Relaxed structures from a DFT study of Ga on Al's site at the Sb core of the 90° Shockley partial in AlSb (F-43m)

They can include metastable forms and reference structures, such as a clean host or a free molecule. Learned potentials proposed many of the starting structures, and made any amorphous part.

The defect in the dipole's cell (Al287GaSb288, charge -3, net moment 1 μB), relaxed in r2SCAN:
576
Lattice="21.3824 -21.4636 0.0156 23.9224 21.4636 -0.0279 0 0 17.4789" pbc="T T T"
Sb 22.236 -18.337 0.033
Al 24.733 -17.431 0.026
Sb 17.061 -14.758 0.014
Sb 24.63 -14.753 0.014
Al 19.588 -13.86 0.016
Sb 11.955 -11.198 0.01
Sb 19.566 -11.176 0.01
Al 22.094 -10.281 0.006
Sb 22.144 -7.602 0.008
Al 9.376 -6.672 0.013
Al 17.099 -6.703 0.001
Al 24.672 -6.693 0.001
Al 32.145 -6.738 0.004
Sb 32.191 -4.081 -0.003
Sb 9.283 -3.99 0.02
Sb 24.813 -4.019 0.005
Al 4.187 -3.116 0.021
Al 19.806 -3.139 0.002
Sb 20.175 -0.478 -0.002
Sb 41.687 -0.473 0.012
Al 22.71 0.445 -0.007
Al 39.164 0.422 0.001
Sb 23.02 3.114 -0.006
Sb 38.569 3.07 0.012
Al 25.558 4.028 -0.012
Al 41.085 4.02 0.006
Al 18.122 4.069 -0.004
Sb 18.201 6.722 -0.013
Sb 25.683 6.708 -0.01
Al 35.86 7.544 -0.017
Al 20.703 7.601 -0.009
Al 28.22 7.603 -0.012
Sb 20.734 10.264 -0.011
Sb 28.263 10.287 -0.012
Al 23.234 11.181 -0.012
Al 30.797 11.181 -0.017
Sb 23.201 13.854 -0.011
Sb 30.773 13.868 -0.017
Al 25.707 14.761 -0.011
Sb 25.6 17.435 -0.008
Al 20.573 18.312 -0.013
Al 34.715 -3.302 0.051
Sb 3.815 -0.448 0.116
Al 8.659 0.436 0.067
Al 1.272 0.46 0.073
Sb 35.17 -0.68 0.306
Al 15.09 0.668 0.321
Al 12.729 0.662 1.406
Sb 13.329 -3.9 2.019
Sb 37.809 -0.667 1.995
Al 13.267 -6.608 2.116
Sb 11.931 3.172 2.055
Al 29.385 4.005 2.15
Al 7.06 4.085 2.146
Al 14.378 4.149 2.144
Al 9.471 7.649 2.118
Sb 18.457 -18.341 2.22
Al 20.969 -17.433 2.218
Sb 20.858 -14.756 2.202
Sb 28.361 -14.716 2.171
Al 15.733 -13.912 2.198
Al 23.373 -13.856 2.196
Sb 15.746 -11.203 2.188
Sb 23.347 -11.18 2.19
Sb 30.828 -11.164 2.161
Al 18.286 -10.293 2.196
Al 25.858 -10.263 2.189
Al 33.344 -10.329 2.175
Al 10.695 -10.249 2.198
Sb 33.337 -7.684 2.183
Sb 18.339 -7.601 2.202
Sb 25.903 -7.592 2.187
Sb 10.713 -7.53 2.193
Al 35.859 -6.903 2.196
Al 20.886 -6.711 2.194
Al 28.42 -6.689 2.178
Sb 35.841 -4.284 2.225
Sb 5.501 -3.992 2.213
Sb 21.028 -4.031 2.202
Sb 28.539 -4.018 2.181
Al 38.269 -3.291 2.151
Al 15.976 -3.078 2.161
Al 23.579 -3.118 2.188
Al 31.063 -3.125 2.195
Al 8.027 -3.04 2.247
Sb 23.902 -0.45 2.196
Sb 31.364 -0.456 2.186
Al 19.045 0.428 2.216
Al 26.463 0.465 2.159
Al 42.804 0.456 2.222
Sb 34.495 3.039 2.207
Sb 4.601 3.12 2.193
Sb 19.293 3.101 2.18
Sb 26.809 3.133 2.168
Al 37.14 3.854 2.181
Al 21.802 4.014 2.184
Sb 37.12 6.587 2.171
Sb 21.926 6.69 2.178
Sb 29.489 6.698 2.164
Sb 14.446 6.791 2.171
Al 16.965 7.594 2.171
Al 24.44 7.607 2.177
Al 32.046 7.568 2.151
Sb 16.98 10.245 2.165
Sb 24.485 10.287 2.176
Sb 32.085 10.278 2.16
Al 19.477 11.142 2.17
Al 27.005 11.195 2.174
Sb 19.446 13.803 2.165
Sb 26.984 13.877 2.177
Al 21.929 14.735 2.172
Al 29.508 14.788 2.176
Sb 21.819 17.405 2.175
Al 24.3 18.327 2.174
Sb 23.95 20.998 2.202
Sb 16.548 -0.457 2.253
Al 5.11 0.464 2.28
Sb 7.713 -0.365 2.422
Al 33.904 0.4 2.358
Sb 12.774 -0.408 3.938
Sb 14.509 -7.537 4.338
Al 12.172 -3.007 4.264
Sb 41.499 -0.479 4.343
Al 38.865 0.334 4.307
Sb 15.546 3.107 4.309
Al 10.732 4.123 4.266
Sb 10.716 6.778 4.287
Al 28.235 7.618 4.35
Al 30.828 11.225 4.345
Sb 30.843 13.932 4.35
Al 20.549 18.324 4.349
Sb 22.242 -18.338 4.4
Al 24.742 -17.429 4.394
Sb 17.032 -14.803 4.381
Sb 24.627 -14.755 4.38
Al 19.562 -13.887 4.384
Al 27.127 -13.844 4.37
Sb 11.955 -11.208 4.379
Sb 19.555 -11.202 4.376
Sb 27.094 -11.173 4.368
Al 14.479 -10.253 4.364
Al 22.084 -10.296 4.374
Al 29.599 -10.274 4.352
Sb 22.14 -7.617 4.372
Sb 29.622 -7.613 4.362
Al 32.137 -6.755 4.367
Al 17.074 -6.673 4.384
Al 24.664 -6.697 4.369
Al 9.459 -6.55 4.383
Sb 32.2 -4.098 4.375
Sb 39.497 -4.136 4.359
Sb 17.175 -3.983 4.395
Sb 24.807 -4.023 4.369
Sb 9.491 -3.815 4.393
Al 34.699 -3.233 4.387
Al 4.15 -3.129 4.387
Al 19.769 -3.122 4.383
Al 27.337 -3.101 4.364
Sb 35.137 -0.624 4.444
Sb 3.767 -0.459 4.398
Sb 27.642 -0.43 4.362
Al 15.276 0.419 4.413
Al 22.69 0.445 4.403
Al 1.228 0.453 4.405
Ga 30.175 0.459 4.36
Sb 38.491 3.015 4.363
Sb 23.031 3.114 4.368
Sb 30.598 3.115 4.362
Sb 8.238 3.259 4.361
Al 18.054 3.99 4.356
Al 25.568 4.031 4.358
Al 33.201 3.974 4.376
Al 41.028 3.97 4.366
Sb 18.172 6.661 4.353
Sb 25.698 6.715 4.357
Sb 33.282 6.673 4.36
Al 35.848 7.532 4.358
Al 13.213 7.644 4.354
Al 20.677 7.572 4.361
Sb 20.715 10.244 4.357
Sb 13.209 10.287 4.353
Sb 28.29 10.309 4.353
Al 15.736 11.089 4.358
Al 23.218 11.166 4.36
Sb 15.724 13.725 4.363
Sb 23.182 13.842 4.361
Al 18.194 14.673 4.35
Al 25.688 14.748 4.359
Sb 25.569 17.423 4.363
Sb 20.137 -0.46 4.46
Al 8.833 0.671 4.701
Al 11.19 0.657 5.784
Sb 11.908 3.172 6.433
Sb 15.74 -11.215 6.543
Sb 30.829 -11.176 6.531
Al 25.849 -10.269 6.549
Al 28.409 -6.693 6.546
Al 13.262 -6.609 6.543
Sb 13.32 -3.898 6.538
Al 31.04 -3.129 6.549
Sb 31.332 -0.463 6.546
Al 33.897 0.331 6.545
Sb 34.455 3.007 6.548
Al 37.095 3.819 6.548
Al 14.403 4.04 6.508
Al 21.79 3.999 6.549
Al 29.357 4.032 6.549
Sb 37.109 6.564 6.542
Sb 14.432 6.707 6.524
Sb 21.92 6.679 6.545
Sb 29.477 6.719 6.544
Al 9.476 7.631 6.488
Al 16.948 7.555 6.537
Al 24.438 7.593 6.544
Al 32.026 7.609 6.541
Sb 16.979 10.208 6.537
Sb 24.482 10.273 6.542
Sb 32.076 10.306 6.539
Al 19.471 11.134 6.541
Al 27.003 11.175 6.54
Sb 19.44 13.799 6.54
Sb 26.973 13.855 6.538
Al 21.92 14.744 6.543
Al 29.496 14.758 6.532
Sb 21.804 17.42 6.543
Al 24.289 18.337 6.547
Sb 18.43 -18.362 6.578
Al 20.949 -17.451 6.578
Sb 20.845 -14.77 6.569
Sb 28.358 -14.712 6.569
Al 15.719 -13.927 6.559
Al 23.363 -13.867 6.565
Sb 23.338 -11.188 6.56
Al 18.281 -10.309 6.558
Al 33.338 -10.32 6.55
Al 10.695 -10.25 6.561
Sb 33.334 -7.678 6.552
Sb 18.344 -7.62 6.552
Sb 25.893 -7.597 6.554
Sb 10.712 -7.533 6.565
Al 35.851 -6.881 6.553
Al 20.888 -6.723 6.556
Sb 35.831 -4.26 6.552
Sb 5.477 -4.03 6.556
Sb 21.033 -4.046 6.553
Sb 28.521 -4.023 6.553
Al 38.264 -3.277 6.555
Al 7.989 -3.066 6.558
Al 23.581 -3.129 6.555
Al 15.934 -3.046 6.603
Sb 37.854 -0.66 6.556
Sb 23.927 -0.463 6.566
Al 18.832 0.437 6.632
Al 42.698 0.422 6.567
Al 4.901 0.452 6.611
Al 26.454 0.474 6.557
Sb 4.596 3.128 6.564
Sb 19.265 3.095 6.551
Sb 26.796 3.141 6.553
Al 7.063 4.091 6.572
Sb 23.914 21.009 6.565
Sb 7.388 -0.445 6.654
Sb 16.218 -0.373 6.775
Sb 11.155 -0.433 8.296
Al 11.803 -3.033 8.624
Sb 35.133 -0.623 8.649
Al 10.743 4.109 8.631
Sb 17.029 -14.795 8.748
Sb 24.627 -14.756 8.749
Al 27.114 -13.812 8.74
Sb 11.953 -11.203 8.749
Sb 19.551 -11.195 8.748
Sb 27.088 -11.15 8.737
Al 14.489 -10.286 8.73
Al 22.081 -10.292 8.745
Al 29.6 -10.27 8.715
Sb 14.542 -7.586 8.704
Sb 22.133 -7.612 8.747
Sb 29.623 -7.609 8.728
Al 17.098 -6.706 8.739
Al 24.661 -6.7 8.743
Al 32.136 -6.747 8.733
Sb 32.2 -4.091 8.728
Sb 17.235 -4.027 8.736
Sb 24.796 -4.025 8.748
Al 34.7 -3.231 8.716
Al 19.806 -3.14 8.744
Al 27.328 -3.107 8.742
Sb 20.179 -0.479 8.744
Al 22.714 0.443 8.747
Al 30.168 0.468 8.741
Sb 38.491 3.016 8.735
Sb 8.3 3.124 8.725
Sb 23.022 3.112 8.74
Sb 30.607 3.129 8.738
Sb 15.63 3.257 8.729
Al 25.56 4.026 8.746
Al 33.208 3.983 8.719
Al 41.028 3.975 8.729
Al 18.126 4.068 8.738
Sb 18.203 6.721 8.731
Sb 25.686 6.706 8.737
Sb 33.283 6.68 8.727
Sb 10.707 6.763 8.672
Al 35.847 7.537 8.724
Al 13.213 7.613 8.706
Al 20.705 7.604 8.73
Al 28.223 7.599 8.741
Sb 13.208 10.263 8.711
Sb 20.732 10.27 8.727
Sb 28.264 10.283 8.733
Al 15.733 11.077 8.718
Al 23.233 11.181 8.726
Al 30.797 11.178 8.736
Sb 15.721 13.715 8.712
Sb 23.196 13.855 8.723
Sb 30.775 13.865 8.727
Al 18.19 14.666 8.73
Al 25.703 14.759 8.724
Sb 25.594 17.433 8.721
Al 20.543 18.322 8.734
Sb 22.237 -18.342 8.76
Al 24.733 -17.434 8.759
Al 19.561 -13.882 8.751
Al 9.377 -6.673 8.752
Sb 39.492 -4.142 8.752
Sb 9.286 -3.992 8.758
Al 4.182 -3.12 8.753
Sb 3.798 -0.452 8.84
Sb 41.489 -0.482 8.784
Sb 27.629 -0.438 8.754
Al 38.857 0.336 8.807
Al 8.665 0.434 8.803
Al 1.247 0.451 8.777
Al 15.094 0.669 9.061
Al 12.732 0.662 10.145
Al 33.905 0.398 10.742
Sb 13.329 -3.9 10.758
Sb 11.932 3.172 10.796
Sb 18.457 -18.341 10.932
Al 20.969 -17.433 10.939
Sb 20.858 -14.756 10.932
Sb 28.362 -14.715 10.908
Al 15.734 -13.912 10.935
Al 23.373 -13.856 10.931
Sb 15.746 -11.203 10.925
Sb 23.347 -11.18 10.927
Sb 30.828 -11.163 10.898
Al 18.286 -10.293 10.935
Al 25.858 -10.263 10.927
Al 33.343 -10.328 10.911
Al 10.696 -10.249 10.938
Sb 33.336 -7.683 10.914
Sb 18.339 -7.601 10.941
Sb 25.903 -7.592 10.926
Sb 10.713 -7.53 10.932
Al 35.859 -6.903 10.907
Al 20.886 -6.711 10.935
Al 28.42 -6.688 10.916
Al 13.267 -6.608 10.854
Sb 35.84 -4.284 10.878
Sb 5.502 -3.992 10.946
Sb 21.027 -4.031 10.945
Sb 28.539 -4.017 10.922
Al 15.977 -3.078 10.9
Al 23.578 -3.118 10.939
Al 31.063 -3.124 10.911
Sb 31.364 -0.455 10.924
Al 42.804 0.456 10.899
Sb 34.495 3.039 10.888
Sb 4.601 3.12 10.926
Sb 19.293 3.101 10.923
Sb 26.81 3.132 10.935
Al 37.14 3.855 10.914
Al 21.802 4.014 10.929
Al 7.06 4.086 10.882
Al 14.378 4.149 10.884
Sb 37.12 6.588 10.912
Sb 21.926 6.69 10.917
Sb 29.488 6.7 10.929
Sb 14.446 6.791 10.913
Al 9.471 7.649 10.855
Al 16.965 7.594 10.916
Al 24.44 7.607 10.92
Al 32.046 7.569 10.939
Sb 16.98 10.245 10.916
Sb 24.485 10.287 10.914
Sb 32.085 10.278 10.922
Al 19.478 11.142 10.914
Al 27.006 11.195 10.916
Sb 19.446 13.803 10.916
Sb 26.985 13.877 10.913
Al 21.929 14.735 10.908
Al 29.509 14.789 10.916
Sb 21.82 17.406 10.904
Al 24.3 18.327 10.905
Sb 23.95 20.999 10.912
Al 38.269 -3.294 10.961
Al 8.028 -3.04 10.982
Sb 16.548 -0.457 10.995
Sb 23.9 -0.45 10.961
Al 19.046 0.428 10.96
Al 5.112 0.465 10.999
Al 26.461 0.463 10.966
Al 29.387 4.008 10.951
Sb 37.812 -0.67 11.126
Sb 7.714 -0.365 11.154
Sb 12.77 -0.408 12.677
Sb 35.18 -0.68 12.79
Al 12.17 -3.007 13.003
Sb 15.543 3.107 13.05
Al 10.731 4.127 13.005
Sb 10.717 6.784 13.027
Sb 22.242 -18.332 13.126
Al 24.743 -17.426 13.126
Sb 17.064 -14.767 13.115
Sb 24.63 -14.751 13.116
Al 19.589 -13.866 13.119
Al 27.13 -13.841 13.108
Sb 11.958 -11.201 13.118
Sb 19.57 -11.184 13.114
Sb 27.099 -11.169 13.106
Al 22.096 -10.285 13.113
Al 29.605 -10.269 13.09
Al 14.484 -10.247 13.101
Sb 22.15 -7.608 13.112
Sb 29.631 -7.607 13.099
Sb 14.51 -7.532 13.077
Al 17.075 -6.67 13.123
Al 24.674 -6.691 13.111
Al 32.145 -6.741 13.097
Al 9.459 -6.548 13.123
Sb 32.19 -4.083 13.107
Sb 39.518 -4.133 13.142
Sb 17.175 -3.981 13.135
Sb 24.821 -4.018 13.113
Sb 9.489 -3.813 13.132
Al 34.715 -3.302 13.052
Al 4.155 -3.125 13.119
Al 19.769 -3.121 13.126
Al 27.354 -3.1 13.117
Sb 3.784 -0.454 13.121
Sb 41.695 -0.47 13.114
Sb 27.73 -0.442 13.129
Al 39.17 0.421 13.119
Al 1.253 0.462 13.109
Sb 23.03 3.116 13.114
Sb 30.663 3.081 13.129
Sb 38.567 3.067 13.086
Sb 8.236 3.262 13.1
Al 33.285 3.886 13.129
Al 18.05 3.99 13.097
Al 25.567 4.034 13.116
Al 41.084 4.014 13.089
Sb 33.319 6.612 13.121
Sb 18.17 6.662 13.097
Sb 25.696 6.718 13.104
Al 35.862 7.542 13.099
Al 20.676 7.569 13.1
Al 28.233 7.623 13.105
Al 13.213 7.653 13.094
Sb 20.718 10.239 13.095
Sb 13.21 10.299 13.093
Sb 28.289 10.315 13.098
Al 15.734 11.117 13.1
Al 23.218 11.166 13.098
Al 30.828 11.228 13.098
Sb 15.72 13.762 13.099
Sb 23.187 13.841 13.094
Sb 30.842 13.935 13.094
Al 18.205 14.676 13.109
Al 25.691 14.75 13.095
Sb 25.576 17.425 13.092
Al 20.579 18.314 13.095
Sb 20.134 -0.459 13.206
Al 15.271 0.419 13.152
Al 22.686 0.447 13.159
Al 30.329 0.394 13.233
Al 8.827 0.673 13.437
Al 11.186 0.658 14.523
Sb 11.905 3.174 15.172
Al 14.399 4.043 15.247
Al 9.48 7.643 15.227
Sb 18.459 -18.336 15.317
Al 20.973 -17.434 15.317
Sb 20.863 -14.754 15.309
Sb 28.361 -14.706 15.309
Al 15.776 -13.871 15.299
Al 23.378 -13.857 15.305
Sb 15.765 -11.174 15.282
Sb 23.349 -11.178 15.3
Sb 30.839 -11.161 15.271
Al 18.304 -10.283 15.297
Al 25.86 -10.262 15.289
Al 33.347 -10.293 15.289
Al 10.695 -10.249 15.301
Sb 18.355 -7.601 15.291
Sb 25.908 -7.59 15.294
Sb 33.349 -7.643 15.291
Sb 10.71 -7.532 15.304
Al 35.863 -6.817 15.293
Al 20.9 -6.711 15.296
Al 28.426 -6.685 15.286
Al 13.261 -6.608 15.283
Sb 35.842 -4.172 15.291
Sb 5.475 -4.022 15.295
Sb 21.042 -4.037 15.293
Sb 28.56 -4.02 15.293
Sb 13.317 -3.898 15.278
Al 38.273 -3.173 15.294
Al 7.988 -3.062 15.298
Al 23.592 -3.122 15.296
Al 31.067 -3.052 15.292
Al 15.93 -3.046 15.343
Sb 23.952 -0.459 15.308
Sb 31.767 -0.494 15.297
Sb 38.049 -0.492 15.298
Al 35.447 0.357 15.29
Al 26.493 0.46 15.296
Al 42.867 0.468 15.306
Sb 34.713 2.989 15.288
Sb 4.591 3.133 15.304
Sb 19.26 3.094 15.29
Sb 26.821 3.134 15.292
Al 37.252 3.946 15.288
Al 21.782 4.001 15.289
Al 29.393 4.02 15.289
Al 7.061 4.096 15.311
Sb 14.43 6.711 15.263
Sb 21.917 6.68 15.285
Sb 29.488 6.71 15.285
Sb 37.176 6.653 15.282
Al 16.943 7.566 15.276
Al 24.432 7.599 15.284
Al 32.046 7.577 15.282
Sb 16.974 10.223 15.276
Sb 24.479 10.278 15.281
Sb 32.084 10.284 15.279
Al 19.476 11.122 15.281
Al 26.999 11.184 15.28
Sb 19.458 13.782 15.28
Sb 26.972 13.863 15.278
Al 21.936 14.736 15.282
Al 29.494 14.767 15.272
Sb 21.835 17.411 15.282
Al 24.317 18.335 15.286
Sb 24.027 21.016 15.304
Sb 7.384 -0.441 15.394
Al 18.822 0.437 15.372
Al 4.895 0.456 15.35
Sb 16.21 -0.374 15.514
Sb 11.15 -0.432 17.037
Sb 14.543 -7.582 17.445
Sb 39.513 -4.136 17.448
Al 11.8 -3.032 17.365
Al 30.323 0.394 17.359
Sb 30.662 3.081 17.45
Al 33.284 3.886 17.445
Al 10.742 4.113 17.37
Sb 33.317 6.614 17.445
Sb 10.708 6.768 17.412
Al 13.214 7.622 17.444
Sb 13.209 10.275 17.449
Al 27.117 -13.809 17.482
Sb 27.093 -11.146 17.478
Al 14.493 -10.28 17.472
Al 29.605 -10.266 17.457
Sb 29.632 -7.605 17.47
Sb 17.235 -4.025 17.475
Al 27.349 -3.1 17.468
Sb 27.723 -0.441 17.467
Sb 8.298 3.127 17.465
Sb 15.627 3.257 17.467
Al 15.73 11.105 17.455
Sb 15.717 13.752 17.454
Al 18.201 14.671 17.45
